GaN, gallium vacancy (V_Ga), charge 0, spin 3/2, about C3v symmetry, nucleus: Ga with 4 N at 1.91 to 1.97 Å, 1.91 Å from the atom with the most spin, mean of 3 alike by PBEsol on HSE06 geometries → ⁶⁹Ga nuclear quadrupole coupling eQV_zz/h 10.8 MHz, N↑ − N↓ in the atom's Voronoi cell 0.000 electrons
unpassivated Ir(111) surface, reaction AlMe2(OiPr) → AlMe(OiPr)* + Me* (dissociative adsorption), 1.02 nm² cell by r2SCAN+rVV10 (remark: not checked against measurements) → E_ads before reaction (negative = bound) -2.91 eV, reaction energy with the separated reactants as the zero of energy, to the product -2.88 eV, E(product, best site found) − E(separated reactants) -3.09 eV
3C-SiC (F-43m) with B on 3.7% of the C sites (1.8×10²¹ cm⁻³), periodic array of neutral dopants, at the undoped r2SCAN lattice, no spin-orbit coupling by TASK on r2SCAN geometries (remark: not checked against measurements; its carriers are neither clearly free nor bound) → band velocity relative to the undoped band's (corrected for the array's band folding, valence band, at the level that one hole per dopant would reach) 0.94, retained unfolding weight (valence band, at the level for 1 hole per dopant) 64 %, share of the band on B (valence band, at the level that one hole per dopant would reach) 16 %, share of the band on the replaced atom before doping (valence band, at the level that one hole per dopant would reach) 2.7 %
gas-phase dissociative electron attachment e⁻ + CF3COMe → CH3C(O)CF2⁻ + F, parent molecule: 1,1,1-trifluoroacetone by ωB97M-V//ωB97X-D3(BJ) (remark: not checked against measurements) → 0 K thermochemical threshold energy 3.39 eV